Calculated properties

DFT (r2SCAN) run on InGaZnO4 with an amorphous structure, O atom (bonded to 2 In, 1 Ga and 1 Zn; 3.42 Å from the defect) at an O vacancy holding one H (charge -1; as H on metal; the missing O was bonded to 1 In, 1 Ga and 1 Zn; nearest metals In at 1.8 Å, Zn at 1.9 Å, Ga at 2.1 Å, In at 2.7 Å and In at 3.5 Å) (remark: such values missed their lab check; a learned potential made the glass; it may ionize in a larger cell; metals trap two of the electrons, and in HSE06 such forms are almost never as stable as charge +1) finished: ¹⁷O quadrupolar coupling constant C_Q = 2.80 MHz, quadrupolar asymmetry parameter η_Q = 0.41